First-principles data

Calculations on ion-pair production in the gas phase (e + MnOBr$_{2}$ → MnBr$_{2}$⁺ + O⁻ + e) with B2GP-PLYP-D3(BJ)//ωB97X-D3(BJ) (remark: not checked against measurements; spin-contaminated) yield a minimum energy thermochemically required for the reaction at 0 K of 10.57 eV.
Calculations on bis(cyclopentadienyl)dihydridomolybdenum adsorbed on Cu$_{2}$O(100) with 5.6 bridging OH/nm² (model of native copper oxide) (1.43 nm² supercell) with transition-state theory on r2SCAN+rVV10 (remark: not checked against measurements) yield an Arrhenius desorption activation energy of the intact molecule at 250 °C of 0.96 eV, a log10 of the prefactor of molecular desorption in s⁻¹ at 250 °C of 17.1, a decadic logarithm of the molecular desorption rate constant in s⁻¹ at 150 °C of 5.6, a decadic logarithm of the molecular desorption rate constant in s⁻¹ at 250 °C of 7.9, a decadic logarithm of the molecular desorption rate constant in s⁻¹ at 350 °C of 9.3 and a decadic logarithm of the molecular desorption rate constant in s⁻¹ at 450 °C of 10.4.
Calculations on an In atom (bonded to 5 O at 2.04 to 2.25 Å) in a-InGaZnO (In:Ga:Zn = 2:3:1) (melt-quench model no. 2, without defects) with LAK on r2SCAN geometries (remark: such values missed their lab check, which had only other elements; a learned potential made the glass) yield a QCC C_Q for In-115 of 154 MHz.
With HISS, we obtain for the O-site Cl dopant in amorphous InGaZnO (In/Ga/Zn = 1/2/1) (O site, pre-defect nearest-neighbor distances 1.84 Å (Ga), 1.93 Å (Ga), 2.10 Å (In), 2.30 Å (Zn)) (remark: a learned potential made the glass; not checked against measurements; one site in one model; includes a lasting rearrangement of the glass) an energy of reaction of ½Cl$_{2}$ with the oxygen vacancy of charge 0 to give a filled site of charge +1 (Fermi level at the bottom of the conduction band, negative if energetically favourable) of -0.88 eV and an energy of reaction of ½Cl$_{2}$ with the oxygen vacancy of charge +2 to give a filled site of charge +1 (Fermi level at the bottom of the conduction band, negative if energetically favourable) of -2.37 eV.
Calculations on SnO2 (P42/mnm) with Nb on 2.08% of the Sn sites (5.7×10²⁰ cm⁻³) (periodic array of neutral dopants, at the undoped r2SCAN lattice, no spin-orbit coupling) with TASK on r2SCAN geometries (remark: the same calculation in HSE06 missed its lab check; dopant states pin the Fermi level, so the carrier count is an estimate) yield a conductivity effective mass along c (pristine host, rigid-band model, same electron density) of 0.298 m_0 and a Drude effective mass transverse to the c axis of the dopant-free host with the same number of electrons in rigid bands of 0.361 m_0.
Calculations on CH$_{2}$CHCCH/Mo(111) with rev-vdW-DF2 yield a nearest surface Mo distance from adsorbate C of 2.08 Å, a maximum C–H bond distance in the adsorbate of 1.14 Å and a longest intra-adsorbate C-C bond length of 1.49 Å.
Calculations on wz-Al$_{0.67}$Sc$_{0.33}$N with a cation-site Y concentration of 16.7% ((0001) film, +1% biaxial strain, one Al$_{24}$Sc$_{16}$Y$_{8}$N$_{48}$ SQS, single-domain) with LDA (remark: not checked against measurements) yield an elastic tensor component C$_{11}$ of 255 GPa, an elastic tensor component C$_{12}$ of 159 GPa, an elastic tensor component C$_{13}$ of 133 GPa, an elastic tensor component C$_{33}$ of 141 GPa and an elastic tensor component C$_{44}$ of 107 GPa.
Calculations on the aqueous SiH(GeH$_{3}$)$_{2}$-GeH$_{3}$ + F⁻ reaction (Si–Ge cleavage, SiGe cluster model) (extra explicit waters: 3, etchant: 1 M, mechanism: associative, path: alternative to the lowest found) with PBE0-D3(BJ)/SMD//B3LYP-D4 (remark: this method missed its lab check; rough, as a constrained structure stands in for a saddle; ωB97M-V's barriers for Ge and SiGe are far above those from measured etch rates) yield a Gibbs free energy barrier at 25 °C (largest rise from the reactants or any preceding minimum) of 109.0 kJ mol⁻¹.
Calculations on the gas-phase electron-impact dissociative ionization HfOBr + e⁻ → Br⁺ + HfO + 2e⁻ with ωB97M-V//ωB97X-D3(BJ) (remark: not checked against measurements) yield a minimum energy thermochemically required for the reaction at 0 K of 15.14 eV.
With transition-state theory on HSE06-D3(BJ)//r2SCAN+rVV10, we obtain for the reaction O-H* + Mo(NtBu)2(NMe2)2 → O-Mo(NtBu)2(NMe2)* + HNMe2 (Mo(NtBu)2(NMe2)2 = bis(tert-butylimido)bis(dimethylamido)molybdenum) at a full inhibitor layer of aniline (bound by aniline + OH* → C6H6N* + H2O; 4.5 per nm²), less one molecule per cell, on amorphous Al$_{2}$O$_{3}$ with 7.2 OH/nm² (at a gas pressure of 10 Pa, in a 1.11 nm² simulation cell) (remark: not checked against measurements; crowded by its periodic images; from a constrained structure, not a true saddle; one patch of a glass that a learned potential made; the slab has a lower form; with estimated vibrations) a log10 of the rate constant from the adsorbed state in s⁻¹ at 250 °C of -53.1.
With r2SCAN on r2SCAN+rVV10 geometries, we obtain for one Xe atom in amorphous Si$_{36}$F$_{8}$O$_{68}$ representing fluorosilicate glass (SiOF) with 7 at.% F (most stable site in a single supercell, center 3.01 Å from the nearest unperturbed host atom, shortest guest–host distance d(Xe–F) = 3.14 Å) (remark: not checked against measurements; the glass is a bond-switching model) an E(host + dissolved gas) − E(host) − E(free gas) of 0.07 eV.
With RPBE//r2SCAN+rVV10, we obtain for the etch step *AlCl + *Cl → AlCl2(g) (the Al is an adatom, and takes Cl from the terrace) on RuAl(110) with a terrace Cl coverage of 4.0 nm⁻² (1.00 nm² surface cell) (remark: not checked against measurements; its electronic state is in doubt; r2SCAN+rVV10's magnetism here may be an artefact) an energy of reaction to the adsorbed products, desorption energy not included of 0.04 eV and a ΔE$_{reaction}$ (product adsorbed, most stable form found) of 0.06 eV.
With transition-state theory on HSE06-D3(BJ)//r2SCAN+rVV10, we obtain for bis(ethylcyclopentadienyl)ruthenium adsorbed on amorphous WO$_{3}$ with 4.1 × 10¹⁴ OH/cm² (model of W native oxide) (1.46 nm² supercell) (remark: not checked against measurements; one patch of a glass that a learned potential made) an Arrhenius desorption activation energy of the intact molecule at 250 °C of 1.13 eV, a decadic logarithm of the molecular desorption rate constant in s⁻¹ at 150 °C of 4.4, a decadic logarithm of the molecular desorption rate constant in s⁻¹ at 250 °C of 7.0, a decadic logarithm of the molecular desorption rate constant in s⁻¹ at 350 °C of 8.7 and a decadic logarithm of the molecular desorption rate constant in s⁻¹ at 450 °C of 9.9.
With r2SCAN+rVV10, we obtain for the reaction O-H* + Ru(PhEt)(Et-chd) → O-Ru(PhEt)(Et-chd·H)* (Ru(PhEt)(Et-chd) = (1-ethyl-1,4-cyclohexadiene)(ethylbenzene)ruthenium) at a full inhibitor layer of (dimethylamino)trimethylsilane (bound by SiMe3(NMe2) + H* → SiC3H9* + C2H7N; 2.8 per nm²) on amorphous SiO2 with 4.1 OH per nm² (1.45 nm² cell) (remark: a spectator ligand has slipped on or left its metal; an unconfirmed saddle; one patch of a glass that a learned potential made; the slab has a lower form) a H–C distance of the forming or breaking bond in the activated complex of 1.42 Å, a Ru–O distance of the forming or breaking bond in the activated complex of 2.34 Å, an O–H distance of the forming or breaking bond in the activated complex of 1.28 Å and a Ru–C distance of the forming or breaking bond in the activated complex of 2.24 Å.
With optB88-vdW//rev-vdW-DF2, we obtain for RuHF4 adsorbed on Ru(0001) (remark: the same calculation in rev-vdW-DF2 missed its lab check) a formation energy with Ru(s), HF(g) and H$_{2}$(g) as reference states of -0.60 eV.
Calculations on Ca2Pd3Ge in R-3m (r2SCAN structure) with r2SCAN + SOC + Boltzmann transport with a constant mean free path (remark: the same calculation in r2SCAN missed its lab check; a component's sign depends on the scattering that is assumed) yield an initial slope dρ_H/dB of the ordinary Hall resistivity for B ∥ a at 295 K (negative if electron-like) of -4.00 ×10⁻¹⁰ m³/C, an ordinary weak-field Hall coefficient at 295 K with the field along the c axis (negative for electron-like carriers) of -0.410 ×10⁻¹⁰ m³/C and a direction-averaged ordinary low-field Hall coefficient R$_{H}$ at 295 K (negative for electrons) of -2.80 ×10⁻¹⁰ m³/C.